Computed values

* product complex of the gas-phase silylation Ir(cod)Cp + SiH4 → Ir(SiH3)(cod) + CpH, singlet; cod: 1,5-cyclooctadiene: ωB97X-D3(BJ) iridium–carbon distance for the bond that the reaction cleaves 2.16 angstrom, Ir-C MBO (bond broken on reaction) 2.23, hydrogen–silicon distance for the bond that the reaction cleaves 2.60 angstrom, H-Si MBO (bond broken on reaction) 0.00, separation of the iridium and silicon atoms between which the reaction forms a bond 2.39 angstrom, Mayer bond order of the Ir–Si bond formed in the reaction 0.83
* Ta in place of one Ni atom 1.7 Å below the ferromagnetic Ni(100) surface: r2SCAN+rVV10 on rescaled rev-vdW-DF2 geometries (remark: the same calculation in rev-vdW-DF2 missed its lab check on pure metals) incorporation energy of Ta in place of Ni with respect to crystalline Ta and ferromagnetic crystalline Ni -0.74 eV, E_seg (vs. equivalent site 5.2 Å deep, negative when this site is preferred) -0.16 eV
* non-crystalline HfO2 with 6.7 F atoms per square nanometre, etch step *HfF5 + HF(g) → *HfF5-F + H (on 1 O) (HF splitting its H-F bond), at a site where one Hf atom starts bonded to F at 1.89, F at 2.06, F at 2.09, F at 2.15, F at 2.16, O at 1.96 Å, 1.19 nm² cell: HSE06-D3(BJ)//r2SCAN+rVV10 (remark: not checked against measurements; one patch of a glass that a learned potential made; one site of one small amorphous model; the surface is metastable, as it has a lower form) intrinsic barrier from the adsorbed state 0.30 eV, E_TS relative to the separated reactants -0.12 eV, reverse activation barrier, E_a,rev 0.28 eV
* tungsten carbide WC (P-6m2, No. 187), Au_W center: RPBE on r2SCAN geometries (remark: not checked against measurements) solution energy of Au relative to bulk Au and bulk W 5.39 eV
* first intermediate in the aqueous cleavage of the Si-O bond of Si(NH2)2(OH)-OSiH3 (a cluster model of silicon oxynitride) by two HF, 3 further explicit waters, etchant at 1 mol/L, its parts already together, associative path; at this point: adduct: ωB97M-V/SMD//B3LYP-D4 Si–O(leaving group) Wiberg bond index 0.67, q_IAO(central Si) 1.86 e, IAO charge on the leaving O -1.03 e, Si–F Wiberg index for the newly created bond 0.49
* a 2-atom W cluster on monolayer WS2, lowest form found, unreacted with the surface: HSE06+D3(BJ)//r2SCAN+rVV10 (remark: the same calculation in r2SCAN+rVV10 missed its lab check; the intact adatom is only metastable; rests on an intact structure that is metastable against reacting with the surface) energy per atom to break the cluster up completely into isolated adatoms on the surface 1.37 eV, binding energy of one atom to the rest of the adsorbed cluster, relative to an isolated adatom (positive if bound) 2.75 eV
* (2×1)-reconstructed Si(100) surface with one H per dimer atom, of which 3.4 per nm² are then replaced with Br, recoil ejection of SiBr from the surface, recoil: 19.03 eV to whole SiBr, direction: outward normal, Si-Si bonds to surface: 3, depth of group's Si below highest atom: 2.07 Å, cell: 1.18 nm², temperature: 0 K, one trajectory: r2SCAN molecular dynamics increase in potential energy at t = 9.03 fs 0.93 eV, increase in potential energy at t = 18.41 fs 2.67 eV, increase in potential energy at t = 28.05 fs 4.40 eV, increase in potential energy at t = 38.02 fs 5.59 eV, increase in potential energy at t = 50.13 fs 6.62 eV, increase in potential energy at t = 60.99 fs 7.48 eV
* α-cristobalite SiO2(101) slab bearing 4.9 single silanols (≡Si-OH) per square nanometer of surface, those unreacted O-H bonds that were held in place (1 per cell) around the step O-SiMe3* + WF6 → O-WF5* + SiMe3F (earlier: SiMe3(NMe2) binds at O-H and loses NMe2 as HNMe2), cell area 1.6 nm²: finite-field PBEsol (remark: not checked against measurements; each bond is taken as a local mode) sum of the infrared intensities of their stretching vibrations before the step, for light polarized along the surface normal 2 km/mol
* amorphous In-Zn-O with In:Zn = 1:5, O atom (bonded to 4 Zn; 3.22 Å from the defect) at an O vacancy holding one H (charge +1; as H on metal; the missing O was bonded to 4 Zn; nearest metals Zn at 1.9 Å, Zn at 2.0 Å, Zn at 2.1 Å, Zn at 2.1 Å and Zn at 3.5 Å): r2SCAN (remark: not checked against measurements; a learned potential made the glass; without the cell's charged background, about 0.2 eV higher per unit of positive charge; with the core hole its sign may differ) initial-state contribution to the O 1s binding energy shift from the average over O atoms in the defect-free film 0.14 eV, change in the atom's initial-state O 1s binding energy on introducing the defect 0.17 eV
* beta-Ga2O3 (C2/m), F on O's site next to Li on Ga's site, charge +2, spin 3/2, on the Ga site with 4 O at a mean 1.84 Å and the O site with 4 Ga at a mean 2.01 Å, about Cs symmetry, nucleus: O with 1 Li at 1.88 Å and 2 Ga at 2.02 Å, with the most spin: HSE06 (remark: the ground state is unsure) ¹⁷O principal hyperfine coupling constant (smallest in magnitude) 28.2 MHz, oxygen-17 hyperfine interaction tensor eigenvalue with the middle absolute value 28.2 MHz, ¹⁷O A-tensor eigenvalue of largest magnitude -106 MHz, core contribution to the ¹⁷O Fermi contact term 38.5 MHz
* substitutional F at the O site in a-InGaZnO with In:Ga:Zn = 2:1:3, mean value over the sites: HSE06 (remark: a learned potential made the glass; not checked against measurements; a lower hop is often missed; one hop doesn't show how mobile it is) smallest single-hop migration energy barrier for F at charge +1 1.76 eV
* fluorinated (111) facet of bixbyite In2O3 carrying 3.4 F per square nanometre, ligand transfer F* + Sn(acac)2 → acac* + SnF(acac), which hands acac to a top In atom (originally bonded to 3 O and 3 F), 1.78 nm² surface cell: RPBE//r2SCAN+rVV10 (remark: r2SCAN+rVV10 missed its lab check on barriers; a higher saddle may lie on the way; a lower path may exist; the barrier may be largely the molecule's release from another site; the reagent may bind far more strongly at the surface's O) intrinsic barrier from the adsorbed state 1.28 eV